compound, space group, method, net magnetic moment [μB per atom]
intermetallic NbFePd4, Cmmm, DFT (PBEsol), 0.0